rhombohedral LaAlO₃ [R-3c, No. 167], V_La, most stable geometry for each charge state | HSE (remark: not checked against measurements) | charge-state transition level (-/2-) referenced to the VBM 0.65 eV
Mg/Hf co-substituted wurtzite Al₀.₇₅Sc₀.₂₅N with cation-site fractions of 4.17% Mg and 4.17% Hf, fully relaxed, single Al₃₂Sc₁₂Hf₂Mg₂N₄₈ SQS, single domain | HSE (remark: the same calculation in r2SCAN+rVV10 missed its lab check) | piezoelectric charge constant d33 18.9 pm/V | piezoelectric charge constant d31 -6.9 pm/V | piezoelectric charge constant d15 -2.6 pm/V | d33,f (clamped film, along c) 10.81 pm/V
clean W(110), reaction Hf(NMe2)4 → C8H23HfN4* + H* (by C-H scission; Hf(NMe2)4 = tetrakis(dimethylamido)hafnium) at a full inhibitor layer of p-toluidine (bound by toluidine → C7H8N* + ½ H2; 2.0 per nm²), less one molecule per cell,, 1.48 nm² periodic slab model | r2SCAN+rVV10 | q_Bader of the reacting W atom at the transition state 0.22 e | q_Bader of the reacting C atom at the transition state 0.15 e | q_Bader of the reacting H atom at the transition state -0.14 e
He–Ir pair (neutral atoms, isolated), lowest state identified, spin-unrestricted SCF | scalar-relativistic r2SCAN | ⟨S²⟩ value at R = 1.4 Å 0.78 | ⟨S²⟩ value at R = 1.5 Å 0.84 | ⟨S²⟩ value at R = 1.6 Å 1.02 | ⟨S²⟩ value at R = 1.8 Å 3.76 | ⟨S²⟩ value at R = 2 Å 3.75 | ⟨S²⟩ value at R = 2.2 Å 3.75
amorphous form of In₂O₃, O atom (bonded to 4 In; 3.69 Å from the defect) at an O vacancy holding two H (charge +2; as one H on metal and a hydroxyl; the missing O was bonded to 4 In; nearest metals In at 1.9 Å, In at 2.2 Å, In at 2.3 Å, In at 2.5 Å and In at 3.7 Å) | r²SCAN (remark: such values missed their lab check; a learned potential made the glass) | ¹⁷O quadrupole coupling C_Q (eQV_zz/h) 2.38 MHz | quadrupolar asymmetry 0.50
TiAl [P4/mmm], N trapped at a vacancy of Ti, N next to 2 Al and 3 Ti | r²SCAN (remark: run without spin, though r2SCAN would give the crystal moments) | QTAIM atomic charge q(N) -2.14 e | N Bader volume 14.7 Å³
a-HfO₂ with OH coverage of 6.7 nm⁻², N atom (in C11H24HfN3; bonded to H, 2 C and Hf; donating an H bond to O) of reacted HfCp(NMe2)3 (split into C9H17HfN2 (on O) and C2H7N (with H from the slab, with no bond to the surface)), surface coverage 0.84 nm⁻² | HSE06 ΔSCF on r2SCAN+rVV10 geometries (remark: not checked against measurements; one small patch, and a learned potential made the glass; other products may be lower) | BE(N 1s) − BE(N 1s of N bound to 2 C and one Hf in gas-phase HfCp(NMe2)3) 0.58 eV
antipolar orthorhombic (Pbca) HfO2 with Si on 12.5% of the cation sites, with the dopants filling adjacent cation planes in turn, normal to the polar phase's a axis, stress-free, Hf28Si4O64 cell | HSE06 on r2SCAN+rVV10 geometries (remark: not checked against measurements) | energy relative to the polar orthorhombic Pca2_1 phase 53.6 meV per formula unit
adsorbed CH₃CNHC on Ru(0001) | rev-vdW-DF2 (remark: this method missed its lab check) | formation energy taking CH₄(g), NH₃(g) and H₂(g) as reference states 2.88 eV
bare RuAl(110), Co atom (in C10H9Co2O4; bonded to 4 C and Co, and to 2 Al and 2 Ru of the surface) of reacted dicobalt hexacarbonyl tert-butylacetylene (split into C10H9Co2O4 (on Al and Ru), 2 × CO (on Ru) and H (on Ru)), coverage 1.00 per nm² | RPBE ΔSCF on r2SCAN+rVV10 geometries (remark: not checked against measurements; other products may be lower; less sure for a transition metal in a compound) | core-level Co 2p3/2 binding-energy shift (relative to Co bonded to 5 C and Co in gaseous CCTBA, after adding the adsorbate-free surface's work function) -3.10 eV
aqueous [MoO(NH₂OH)(OH)₃] complex, distorted square pyramidal, doublet, ligand bound by 1 O on N, protonated at amine N; ligand, in any protonation state: hydroxylamine | ωB97M-V/SMD//B3LYP-D4 with no outer waters | HOMO eigenvalue -8.893 eV | E_LUMO (possibly a diffuse state) 0.126 eV | continuum-model energy of solvation -137.4 kJ mol⁻¹ | total dipole moment 12.09 D
WCl₅ adsorbed on Cl-terminated Si(100)-(2×1) with one Cl per dimer atom, not dissociated, surface concentration 0.85E14 cm-2 | r2SCAN+rVV10 (remark: not checked against measurements) | adsorption energy E_ads (negative = exothermic) -0.40 eV